- As(0001)–1L-antimonene interface: r2SCAN+rVV10 unrelaxed separation energy per unit area 0.235 J m⁻², height of the monolayer above the substrate surface 3.43 Å, contact work function 4.36 eV, vacuum level change (sheet-covered minus bare surface) -0.200 eV
- P6/mmm YCu5(11-21) on C2/m Al2O3(100): r2SCAN+rVV10 closest atomic contact across the interface 2.10 Å, interface dipole 0.761 eV